DFT results

Calculations on a NaPdO6I(11-20) slab (space group P312) (film 7.7 angstroms in thickness) with DFT (PBEsol) yield an electron affinity of 6.4 eV.
With PET-OMat-S (machine-learned potential), we obtain for BaInAs (space group Pnma) a lowest optical phonon at the zone centre (negative if imaginary) of 39.03 cm⁻¹.
Calculations on the (11-20) surface of HfTa3C2As2 (space group P3m1) (6.6 Å film) with HISS yield a density of states within about 0.2 eV of the Fermi level of 0.315 states/eV per atom.
Calculations on a two-dimensional structure of ZrVS2Se2 (space group P2/m) (1 layer thick) with r2SCAN+D3(BJ) yield a density of states within about 0.2 eV of the Fermi level of 0.292 states/eV per atom, a spin polarisation near the Fermi level of 75.59 % and a largest spin moment on one atom of 1.330 μB.